Simulation summary

Formula; System; Method; Remark; Result
amorphous In-Ga-Zn oxide (In:Ga:Zn = 3:1:1); O atom (neighbours Zn at 1.93 Å (which has 4 O), In at 2.10 Å (5 O), In at 2.18 Å (6 O), In at 2.22 Å (6 O)), defect-free, quenched sample 5, 1 eV broadening, energy scale calibrated to ZnO's measured peak; LAK with a full core hole on r²SCAN geometries; "not checked against measurements; a learned potential made the glass"; "O K-edge σ_abs at peak 1 of 3 1.09 Mb; O K-edge XAS peak cross-section (peak 2 of 3) 0.78 Mb; absolute height of the 3rd of 3 oxygen K-edge absorption peaks 0.74 Mb"
2H-WSe2 (P63/mmc) with Cl on 6.25% of the Se sites (2.0×10²¹ cm⁻³); bulk layered crystal, periodic array of neutral dopants, at the undoped r2SCAN+rVV10 lattice, no spin-orbit coupling; LAK on r²SCAN+rVV10 geometries; not checked against measurements; "shift on doping of the fourth-lowest level into which the conduction band edge splits (majority spin) 0.589 eV; spectral weight of the fourth-lowest level into which the conduction band edge splits (majority spin) 8 %"
amorphous indium-zinc oxide (2:1 In:Zn); "Zn atom (neighbours O at 1.88, 1.91, 2.03 and 2.17 Å; nearest metal In at 3.05 Å; 3.6 Å from the defect) at an O vacancy (charge +2; the missing O was bonded to 3 In; nearest metals In at 2.1 Å, In at 2.5 Å, In at 2.8 Å, Zn at 3.0 Å and Zn at 3.3 Å)"; LAK ΔSCF on r²SCAN geometries; "not checked against measurements; a learned potential made the glass; includes a lasting rearrangement of the glass; without the cell's charged background, about 0.2 eV higher per unit of positive charge"; Zn 2p core-level binding energy shift relative to the Zn average in the defect-free film 0.06 eV
β-phase Si₃N₄(0001) with 6.0 OH and 6.0 NH per nm² and 2.7 HF per nm² adsorbed on it; removal of one surface atom as NH3(g), 1.50 nm² supercell; rev-vdW-DF2//r²SCAN+rVV10; "not checked against measurements; a rebuilt layer, which a real surface needn't reach; an upper bound; the starting surface has a lower form"; lowest removal energy found among the sites, with any ligands supplied by the surface 0.57 eV